Calculated properties

Compound & Symmetry & Case & Method & Result \\
\hline
ordered Ge$_{0.5}$Si$_{2.5}$N$_{4}$ & I$\bar{4}$ & +1% biaxial strain parallel to (110) & GFN1-xTB (tight binding) & energy relative to the unstrained cell 2.501 meV/atom; mean in-plane stress, positive in tension 3.730 GPa \\
RbSbF$_{6}$ & R$\bar{3}$ & +2.4% biaxial strain parallel to (10$\bar{1}$0) & AM05 & volume 18 Å³ per atom \\